Within a mean-field microkinetic model on rev-vdW-DF2 (worse than guessing on published processes), thermal ALD of Cu on Cu(111) from Cu(hfac)(cod), then H2O2 (doses: 10 Pa for 2 s then 100 Pa for 10 s, with 5 s purges, cod: 1,5-cyclooctadiene, hfac: hexafluoroacetylacetonate) (remark: this model missed its lab check; the precursor already loosens a ligand as it lands; the model has no sink for the precursor's carbon, so any that stays limits growth; saturation is unsure, as dense layers rebuild the surface; no growth of Cu, with solid C favoured; that may be false, as this functional puts deposition too far uphill) is found to have a net GPC (Cu, 100 °C) of 0.00 atoms/nm². Within rev-vdW-DF2, the surface step MoI₄* + SiH₃* → MoI₃* + SiH₃I* at MoSi₂(110) in its tetragonal phase with mixed Mo/Si termination is found to have a Mo-I bond length in the transition state (breaking bond) of 3.50 Å, a r(I···Si) of the newly forming bond in the transition structure of 3.00 Å, an imaginary frequency of the transition state (magnitude, rigid slab) of 44 cm^-1, a transition-state net Bader charge of the adsorbate of -0.89 e and a ZPE(TS) − ZPE(reactant state) of -0.01 eV. A Zn atom (with a share of the trapped electrons; neighbours O at 1.90, 1.96 and 2.08 Å; nearest metal Zn at 2.62 Å; 3.04 Å from the defect) at interstitial H (charge -1; as a hydroxyl; nearest metals Ga at 2.3 Å, In at 2.8 Å, In at 2.8 Å, In at 2.9 Å and Ga at 2.9 Å) in amorphous In-Ga-Zn oxide (In:Ga:Zn = 2:3:1) was studied in LAK ΔSCF on r2SCAN geometries (remark: not checked against measurements; a learned potential made the glass; metals trap two of the electrons, and in HSE06 such forms are almost never as stable as charge +1; includes a lasting rearrangement of the glass; without the cell's charged background, about 0.2 eV higher per unit of positive charge), where its Zn 2p core-level binding energy shift relative to the Zn average in the defect-free film equals 0.14 eV. Vanadium (V, which isn't a vacancy) on Si's site next to a vacancy of C in 4H-SiC in P63mc (4H polytype, charge 0, spin 1/2, on the hexagonal site of C and the hexagonal site of Si, about Cs symmetry, nucleus: Si with 3 C at 1.86 to 1.90 Å, 2.79 Å from the atom with the most spin, mean of 2 alike) was studied in PBEsol on HSE06 geometries (remark: the isotropic part lacks core polarization), where its isotropic ²⁹Si hyperfine parameter A_iso equals -23.1 MHz and its anisotropic HF interaction constant b for ²⁹Si (defined by A∥ = a + 2b) equals -6.33 MHz. Within r2SCAN+rVV10, the etch step *TiF2 + HF(g) → *TiF2-F + H (on 1 F) (HF splitting its H-F bond; once the site has reacted with 2 HF) on bare anatase TiO₂(001) surface (1.28 nm² supercell) (remark: not checked against measurements; other bonds change too; the product isn't quite the equation's; the surface is metastable, as it has a lower form) is found to have a reaction energy relative to the separated reactants of -0.83 eV. Within PBEsol on rescaled r2SCAN geometries, a free-standing (101̄0) slab, 0.79 nm thick, of hexagonal NbSi₂ in No. 180 (11 atomic planes, both surfaces truncated at the Si plane 0.66 Å above the next Si plane, current in the [12̄10] direction at 300 K) (remark: not checked against measurements) is found to have a ballistic conductance per unit width G/W of 2.38 G₀/nm, a Sharvin conductance per unit area of 0.235 ×10¹⁵ S/m², an area-normalized ballistic conductance relative to bulk of 0.653 and a bulk-normalized conductivity (CRTA, same τ as bulk) of 0.434. ZrCl2 adsorbed on Al-terminated D023-ZrAl3(110) was studied in RPBE//rev-vdW-DF2 (remark: the same calculation in rev-vdW-DF2 missed its lab check), where its energy of formation from Zr(s), HCl(g) and H₂(g) equals -3.57 eV. Within r²SCAN, Te-doped AlAs (F-43m, 3.4×10²⁰ cm⁻³, 1.56% of As sites substituted) (neutral dopants in a periodic supercell, undoped r2SCAN lattice parameters, without SOC) (remark: not checked against measurements) is found to have a doping-induced valence band edge shift (aligned at the host cores) of -0.022 eV, an unfolded spectral weight of the valence band maximum of 99 %, a VBM weight on Te of 1.0 %, a CBM shift upon doping, with host-core alignment of -0.030 eV, an unfolded spectral weight of the conduction band minimum of 99 % and a percentage contribution of tellurium to the conduction band minimum (CBM) of 1.6 %.